First-principles data

formula & system & theory & remark & zero-point energy contribution to the sublimation enthalpy [kJ/mol] \\
\hline
solid Ga(CH6N2)(Me)3 (CH6N2 has SMILES CNN) & molecular crystal, space group P21/c, 4 formula units per primitive cell & rev-vdW-DF2 & this method missed its lab check on differences between like compounds & -4.4 \\